HSE06 on r²SCAN geometries predicts that an O atom (bonded to 1 In, 1 Ga and 2 Zn at 1.84 to 2.25 Å) in reduced-density amorphous InGaZnO4 (ρ = 4.75 g cm⁻³) (defect-free, quenched sample 6) (remark: such values missed their lab check; a learned potential made the glass) has a quadrupole coupling C_Q of ¹⁷O of -2.82 MHz. r²SCAN with semicore states predicts that an O atom (bonded to 2 In and 2 Zn at 1.93 to 2.24 Å) in amorphous phase of In-Ga-Zn-O with 4:2:3 cation stoichiometry (defect-free, quenched sample 1) (remark: such values missed their lab check; a learned potential made the glass) has a quadrupole coupling C_Q of ¹⁷O of -2.03 MHz. r²SCAN predicts that an O atom (bonded to 1 In and 2 Ga; 3.24 Å from the defect) at interstitial H (charge +1; as a hydroxyl; nearest metals Ga at 2.4 Å, Ga at 2.5 Å, In at 2.5 Å, Ga at 2.8 Å and Ga at 2.9 Å) in amorphous In-Ga oxide (In:Ga = 1:5) (remark: such values missed their lab check; a learned potential made the glass) has a quadrupole coupling C_Q of ¹⁷O of 5.04 MHz and a field-gradient asymmetry η of 0.63. HSE06 on r²SCAN geometries predicts that an O atom (bonded to 3 In at 2.04 to 2.08 Å) in amorphous phase of In-Ga-Zn-O with 3:1:2 cation stoichiometry (defect-free, quenched sample 3) (remark: such values missed their lab check; a learned potential made the glass) has a quadrupole coupling C_Q of ¹⁷O of 4.46 MHz.